Compound & System & Theory & Remark & Result \\
\hline
the gas-phase ligand exchange Ir(acac)(CO)2 + AlH3 → IrH(CO)2 + AlH2(acac) & acac: acetylacetonate & PBE0-D3(BJ)//ωB97X-D3(BJ) & not checked against measurements; part of the path wasn't followed, so the barrier may be higher & TS enthalpy at 298 K relative to separated reactants (singlet pathway, step 2 of 2) -132.8 kJ mol⁻¹ \\
gas-phase H$_{2}$ activation by Rh(CH$_{2}$CHCH$_{2}$)(CO)$_{2}$ through oxidative addition to yield RhH$_{2}$(CH$_{2}$CHCH$_{2}$)(CO)$_{2}$ & - & PW6B95-D3(BJ)//ωB97X-D3(BJ) & the same calculation in ωB97M-V missed its lab check on activation energies & TS enthalpy at 298 K relative to separated reactants (singlet pathway, step 1 of 2) 43.9 kJ mol⁻¹ \\
the gas-phase ligand exchange Pt(MeCp)(CH3)3 + Al(CH3)2Cl → Pt(MeCp)(CH3)2Cl + Al(CH3)3 & - & PBE0-D3(BJ)//ωB97X-D3(BJ) & not checked against measurements & TS enthalpy at 298 K relative to separated reactants (singlet pathway, step 1 of 2) 47.0 kJ mol⁻¹ \\
gas-phase conversion of NbBr$_{5}$ to Nb(NH$_{2}$NH)Br$_{4}$ via protonolysis by N$_{2}$H$_{4}$ with release of HBr & - & PBE0-D3(BJ)//ωB97X-D3(BJ) & the same calculation in ωB97M-V missed its lab check on activation energies & TS enthalpy at 298 K relative to separated reactants (singlet pathway, step 2 of 2) -56.2 kJ mol⁻¹ \\
gas-phase SiH$_{4}$ activation by Ru(CH$_{2}$CHCHCH$_{2}$)(CO)$_{2}$ through oxidative addition to yield RuH(CH$_{2}$CHCHCH$_{2}$)(SiH$_{3}$)(CO)$_{2}$ & - & PW6B95-D3(BJ)//ωB97X-D3(BJ) & the same calculation in ωB97M-V missed its lab check on activation energies; a far lower saddle may exist & TS enthalpy at 298 K relative to separated reactants (singlet pathway, step 2 of 2) -71.5 kJ mol⁻¹ \\
vapor-phase ligand metathesis of Ta(CH$_{3}$)$_{3}$Cl$_{2}$ with AlH$_{3}$ giving TaH(CH$_{3}$)$_{2}$Cl$_{2}$ and AlH$_{2}$(CH$_{3}$) & - & CCSD(T)//ωB97X-D3(BJ) & not checked against measurements; one step's saddle wasn't found in DFT; its basis overbinds saddles with such heavy atoms, so the barrier is probably too low & TS enthalpy at 298 K relative to separated reactants (singlet pathway, step 2 of 2) -48.4 kJ mol⁻¹ \\
vapor-phase ligand metathesis of WF$_{6}$ with BH$_{3}$ giving WHF$_{5}$ and BH$_{2}$F & - & ωB97M-V//ωB97X-D3(BJ) & not checked against measurements & TS enthalpy at 298 K relative to separated reactants (singlet pathway, step 1 of 2) 30.8 kJ mol⁻¹ \\
gas-phase conversion of TaI$_{5}$ to Ta(NH$_{2}$NH)I$_{4}$ via protonolysis by N$_{2}$H$_{4}$ with release of HI & - & r2SCAN-D4//ωB97X-D3(BJ) & the same calculation in ωB97M-V missed its lab check on activation energies & TS enthalpy at 298 K relative to separated reactants (singlet pathway, step 2 of 2) -64.0 kJ mol⁻¹ \\
gas-phase reaction HfCpCl3 + SiH3OSiOSiH3 → Hf(SiCl(OSiH3)2)CpCl2 & second reactant: a molecular model of a twofold Si, which is a silylene; surface modeled: silica & r2SCAN-D4//ωB97X-D3(BJ) & not checked against measurements; another of the model's groups binds in the highest saddle, which may lie too low & TS enthalpy at 298 K relative to separated reactants (singlet pathway, step 2 of 2) -65.8 kJ mol⁻¹ \\
gas-phase ligand exchange Pt(CH3)3Cp + AlH3 → PtH(CH3)2Cp + AlH2(CH3) & - & PBE0-D3(BJ)//ωB97X-D3(BJ) & not checked against measurements & TS enthalpy at 298 K relative to separated reactants (singlet pathway, step 1 of 2) 25.7 kJ mol⁻¹ \\
the gas-phase ligand exchange MoO2Cl2 + AlH3 → MoH(O)2Cl + AlH2Cl & - & CCSD(T)//ωB97X-D3(BJ) & not checked against measurements; its basis overbinds saddles with such heavy atoms, so the barrier is probably too low & TS enthalpy at 298 K relative to separated reactants (singlet pathway, step 2 of 2) -56.6 kJ mol⁻¹ \\